fcc Co, substitutional titanium dopant by RPBE → local magnetic moment on the solute atom -0.7 μ_B, defect-induced change in total magnetic moment -4.3 μ_B
Nb, vacancy–cobalt complex (Vac(Nb)–Co(Nb)), in the lowest-energy configuration along its migration path by PBEsol → local magnetic moment on the solute atom 0.0 μ_B, defect-induced change in total magnetic moment 0.0 μ_B
Pt (Fm-3m), Co on Pt's site by PBEsol → local magnetic moment on the solute atom 2.1 μ_B, defect-induced change in total magnetic moment 5.1 μ_B
Cu (Fm-3m), Cr on Cu's site by r2SCAN → local magnetic moment on the solute atom 3.4 μ_B, defect-induced change in total magnetic moment 4.1 μ_B